DFT results

Mo at the coincidence interface of W(001) with TiN(001), one solute atom per 0.80 nm², matched at 8:9 surface cells, rotated by 45°, TiN strained by -0.2% and -0.2%; DFT-PBEsol (remark: not checked against measurements; an idealized interface, with no sites tried inside the TiN); lowest segregation energy, referenced to a substitutional site in bulk W (negative values favour segregation): -0.36 eV
Sn impurity at the Sigma 3 (111) symmetric tilt boundary about [1-10] in bcc W, one solute atom per 0.70 nm²; RPBE (remark: the same calculation in r2SCAN missed its lab check); lowest segregation energy, referenced to a substitutional site in bulk W (negative values favour segregation): -1.54 eV